Calculated properties

PBE predicts that a 2D sheet of 1T-TaS2 (1 layer) (remark: doubtful: it includes the strain energy of another functional's geometry) has a formation energy of -1.04 eV per atom.